PBEsol ΔSCF on r²SCAN+rVV10 geometries run on α-cristobalite SiO2(101) with 4.9 single silanols per nm², surface O atom (bonded to H and Si, and to Al of the adsorbate; 0.1 Å below the adsorbate-free surface's top heavy atom) beside the adsorbed product of the step O-AlMe(OiPr)* + H → O-AlMe(OCMe2)* + H2 (earlier: AlMe2(OiPr) monomer binds at O-H and loses Me as CH4), coverage 0.61 per nm² (remark: its lab check passed, but had no case like this; the product may have lower forms) finished: E_B(O 1s) (adsorbate-free surface E_vac = 0, calibrated to one experimental line) = 539.87 eV, O 1s core-level shift with respect to the substrate line = 1.93 eV